First-principles data

We ran r2SCAN on K₃Nb₃O₆(BO₃)₂ (space group P31m) and found that its dh is 23.4 pC/N, its minimum principal piezoelectric strain coefficient for a field along the polar axis is -6.7 pC/N, its max. piezoelectric shear coefficient d_shear is 32.9 pC/N and its maximum thickness-shear mode (TSM) coupling k² is 25.7 %.
When Sm₃AgSnS₇ (space group P6₃) is calculated with r2SCAN, the dh is 14.0 pC/N, the max. piezoelectric shear coefficient d_shear is 76.2 pC/N and the maximum thickness-shear mode (TSM) coupling k² is 19.9 %.